First-principles data

| crystal | symmetry | system | method | DFT (RPBE) adsorption energy for H* [eV] |
|---|---|---|---|---|
| NbMo3B4 | Amm2 | (001) surface, slab: large | RPBE | -0.74 |